Computed values

| crystal | case | method | remark | interatomic Cl-S distance in the activated complex (bond cleaved by the reaction) [angstrom] | lower bound on the imaginary frequency of the first-order saddle point [cm⁻¹] |
|---|---|---|---|---|---|
| bare amorphous HfO2 | etch step SOCl2(g) → Cl (on 1 Hf) + SOCl (on 1 Hf and 1 O) (SOCl2 breaking its S-Cl bond), 1.19 nm² cell | r2SCAN+rVV10 | one patch of a glass that a learned potential made | 2.35 | 72 |